Simulation summary

Crystal & Symmetry & Case & Theory & Migration energy for three-dimensional diffusion on the ion's own sublattice alone [eV] \\
\hline
GeSi$_{3}$ & No. 115 & migration of the Si vacancy, path: the easiest that leads in all three directions & r2SCAN on a learned potential's paths & 2.14 \\